Bi [P4/nmm], at 1.5 GPa / r²SCAN (remark: doubtful) / N(E) within ~0.2 eV of E<sub>F</sub>: 0.543 states/eV per atom / average electron speed at the Fermi level: 14.21 10⁵ m/s
InAgPCl [P-6m2] / PBE / N(E) within ~0.2 eV of E<sub>F</sub>: 0.545 states/eV per atom / average electron speed at the Fermi level: 5.095 10⁵ m/s
Hf2Au [I4/mmm], +0.75% biaxial strain in the (001) plane / PBEsol / N(E) within ~0.2 eV of E<sub>F</sub>: 0.374 states/eV per atom / average electron speed at the Fermi level: 4.741 10⁵ m/s / energy relative to the unstrained structure: 1.014 meV/atom / mean in-plane stress σ<sub>∥</sub> (positive = tensile): 1.091 GPa
AlNi [P6<sub>3</sub>/mmc] / PBEsol / N(E) within ~0.2 eV of E<sub>F</sub>: 0.322 states/eV per atom / ħω_p (directional average): 5.909 eV / intraband plasma energy for polarisation parallel to the basal plane: 4.737 eV / Drude plasma frequency for light polarized along c: 7.737 eV / direction-averaged ρλ: 10.65 10⁻¹⁶ Ω m² / in-plane ρλ product: 14.70 10⁻¹⁶ Ω m²
CrFeCl4 [Cm], +1.2% biaxial strain in the (001) plane / rev-vdW-DF2 / N(E) within ~0.2 eV of E<sub>F</sub>: 0.639 states/eV per atom / spin polarization near E<sub>F</sub>: -50.79 % / largest local magnetic moment (spin contribution): 3.601 Bohr magnetons / energy relative to the unstrained structure: 1.359 meV/atom / mean in-plane stress σ<sub>∥</sub> (positive = tensile): 0.938 GPa
KInCu2O4 [Amm2] / PBEsol / N(E) within ~0.2 eV of E<sub>F</sub>: 0.363 states/eV per atom
ordered W<sub>0.6</sub>Mo<sub>0.4</sub> [Fmmm], -3% biaxial strain in the (001) plane / PBE / N(E) within ~0.2 eV of E<sub>F</sub>: 0.532 states/eV per atom / mean in-plane stress σ<sub>∥</sub> (positive = tensile): -17.71 GPa
IrAgCu [Imm2], at 3 GPa / rSCAN / N(E) within ~0.2 eV of E<sub>F</sub>: 0.631 states/eV per atom / average electron speed at the Fermi level: 5.118 10⁵ m/s
β-tin-type InSb [I-4m2], +1.6% biaxial strain in the (001) plane, other dimensions held / PBE+D3(BJ) / N(E) within ~0.2 eV of E<sub>F</sub>: 0.427 states/eV per atom / average electron speed at the Fermi level: 11.69 10⁵ m/s / mean in-plane stress σ<sub>∥</sub> (positive = tensile): 2.159 GPa
SnTaS<sub>4</sub>, free-standing 2D crystal, on the lattice of TaSnSe4 / PBEsol / N(E) within ~0.2 eV of E<sub>F</sub>: 0.268 states/eV per atom
Mn2NiZn [P4/mmm], +2% uniaxial strain along [100] / PBE / N(E) within ~0.2 eV of E<sub>F</sub>: 0.714 states/eV per atom / average electron speed at the Fermi level: 3.386 10⁵ m/s / spin polarization near E<sub>F</sub>: -44.62 % / largest local magnetic moment (spin contribution): 3.402 Bohr magnetons / energy relative to the unstrained structure: 0.307 meV/atom / stress along the uniaxial loading direction (positive for tension): 0.498 GPa
Na<sub>6</sub>CSe [P-6m2] / revTPSS / N(E) within ~0.2 eV of E<sub>F</sub>: 0.200 states/eV per atom
VZrCN [P4/mmm], on the lattice of ZrNbCN / WC / N(E) within ~0.2 eV of E<sub>F</sub>: 0.614 states/eV per atom / average electron speed at the Fermi level: 3.945 10⁵ m/s / spin polarization near E<sub>F</sub>: 19.84 %
PdAu<sub>5</sub> [R32] / PBE / N(E) within ~0.2 eV of E<sub>F</sub>: 0.314 states/eV per atom
FePtB [Ima2], on the lattice of FeNiB / PBEsol / N(E) within ~0.2 eV of E<sub>F</sub>: 0.765 states/eV per atom / spin polarization near E<sub>F</sub>: -34.66 % / largest local magnetic moment (spin contribution): 1.331 Bohr magnetons
ordered Sn<sub>0.375</sub>Ge<sub>0.625</sub> [P3m1] / r²SCAN / N(E) within ~0.2 eV of E<sub>F</sub>: 0.123 states/eV per atom
Hf<sub>2</sub>TiC<sub>2</sub>N [I4mm], -3% uniaxial strain along [110] / PBE / N(E) within ~0.2 eV of E<sub>F</sub>: 0.229 states/eV per atom
HfCoSi2 [Pmmm] / PBE / N(E) within ~0.2 eV of E<sub>F</sub>: 0.580 states/eV per atom / average electron speed at the Fermi level: 4.059 10⁵ m/s
NbTiSi4 [F222] / PBE / N(E) within ~0.2 eV of E<sub>F</sub>: 0.262 states/eV per atom
TiMoN<sub>2</sub> [P4/mmm] / PBEsol (remark: doubtful) / N(E) within ~0.2 eV of E<sub>F</sub>: 0.581 states/eV per atom
InGaScAs3 [I4mm] / PBE / N(E) within ~0.2 eV of E<sub>F</sub>: 0.403 states/eV per atom
La4InSnSi4 [P4/m], at 4.5 GPa / r²SCAN / N(E) within ~0.2 eV of E<sub>F</sub>: 0.425 states/eV per atom
ZrN [Fm-3m], on the lattice of TiN / PBEsol / N(E) within ~0.2 eV of E<sub>F</sub>: 0.255 states/eV per atom / average electron speed at the Fermi level: 12.35 10⁵ m/s
PtRu<sub>3</sub> [P-6m2], -1% biaxial strain in the (0001) plane / PBE / N(E) within ~0.2 eV of E<sub>F</sub>: 1.034 states/eV per atom